Computed values

We ran r2SCAN on Cl substituting for Al at the Σ5 (310)[001] symmetric tilt grain boundary in CsCl-type RuAl (substituting for Al 2.0 Å from the boundary plane, one solute atom per 0.84 nm²) (remark: not checked against measurements) and found that its segregation energy from a substitutional site in bulk RuAl (negative if bound) is -1.12 eV.